HSE06 on r2SCAN+rVV10 geometries run on wurtzite GaN with Zn on 8.33% of the cation sites and Ti on 8.33% of the cation sites, stress-free, one quasi-random Ga40Zn4Ti4N48 cell, lowest unconstrained path found for polarization reversal in 48 formula units finished: calculated bandgap (at the transition state) = 2.84 eV
HSE06 on r2SCAN+rVV10 geometries run on polar Pca2₁ phase of Hf0.5Zr0.5O2 with 9.38 cat.% Ge, zero stress, one Zr15Hf14Ge3O64 SQS supercell, coherent switching, oxygen moving across the cation planes, Pbcm pathway finished: calculated bandgap (at the transition state) = 5.07 eV
HSE06 on r2SCAN+rVV10 geometries run on Hf0.5Zr0.5O2 (polar orthorhombic Pca2₁) doped with Y on 6.25% of the cation sublattice and charge-balanced by vacancies on 1.56% of O sites, εxx = εyy = +1% referred to the polar phase's (111) plane, this phase's own lowest-energy orientation, one SQS realization, Hf15Zr15Y2O63 (remark: not checked against measurements) finished: calculated bandgap (counting any defect levels) = 4.92 eV
r2SCAN+rVV10 run on wurtzite AlN with In on 8.33% of the cation sites, stress-free, one quasi-random Al44In4N48 cell (remark: the same calculation in HSE06 missed its lab check) finished: calculated bandgap (counting any defect levels) = 4.01 eV